Calculated properties

We ran r2SCAN meta-GGA on AlB2-type YbSi2 and found that its computed band gap is 0.0 eV.